DFT results

formula, space group, method, largest lasting moment of a d shell in the paramagnet [μB], largest instantaneous moment of a d shell [μB], mass enhancement of the quasiparticles
hcp Fe, P63/mmc, PBEsol+DMFT, 0.316, 1.854, 1.545
Co2CaSi2, I4/mmm, PBEsol+DMFT, 0.081, 1.350, 1.212
Al3CoNb3Ge2, P-62m, PBEsol+DMFT, 0.138, 1.754, 1.174
Al4Rh2Ir, Cmmm, PBEsol+DMFT, 0.038, 1.114, 1.035